DFT results

[rVV10] SnWS2Se2 (space group P-3m1): density of states within about 0.2 eV of the Fermi energy = 0.308 states/eV per atom
[BLYP] Cu4Ir (space group Immm) (remark: doubtful: it includes the strain energy of another functional's geometry): E_f = 0.13 eV atom⁻¹
[GGA-PBEsol] ScAuO2 (space group R-3m): calculated bandgap energy = 1.80 eV
[MACE-MPA-0 (machine-learned potential)] CuBiBaSe3 (space group Cmcm): E_f = -0.90 eV atom⁻¹
[AM05] Cu2Se3 (space group Immm) (remark: doubtful: it includes the strain energy of another functional's geometry): E_f = 0.06 eV atom⁻¹
[r2SCAN+D3(BJ)-ATM] Cu3Cd5 (space group I4mm): density of states within about 0.2 eV of the Fermi energy = 0.230 states/eV per atom
[r2SCAN+SOC] Pt3Si (space group Pm-3m): density of states within about 0.2 eV of the Fermi energy = 0.383 states/eV per atom
[PET-OMAD-S (machine-learned potential)] CrVCaB6 (space group Imm2), under biaxial strain of +1.6% in the (001) plane, other dimensions fixed: strain energy = 6.627 meV per atom, half-trace of the in-plane stress tensor (compression negative) = 6.936 GPa
[HISS] IrCsS2 (space group P63/mmc): calculated direct band gap = 2.951 eV, orientationally averaged effective hole mass (harmonic average) = 0.785 m₀, polycrystalline shear modulus in the Voigt-Reuss-Hill approximation = 47.57 GPa, Young's modulus E in the Hill approximation = 119.5 GPa, elastic stiffness c11 = 183.4 GPa, elastic stiffness c12 = 60.27 GPa
[HSE] CdZrF6 (space group P-31c), -1.5% biaxial strain in the (0001) plane, other dimensions held: calculated bandgap energy = 8.08 eV
[HSE] TaMo2VSe8 (space group P3m1), [11-20] axis strained uniaxially by -0.75%: largest on-site spin moment = 1.295 Bohr magnetons
[GGA-PBEsol] D019 V3Sn (space group P63/mmc): E_f = -0.07 eV atom⁻¹ [experiment: V3Sn (cubic, Pm-3n): formation enthalpy = -66.9 kJ/mol (298 K)]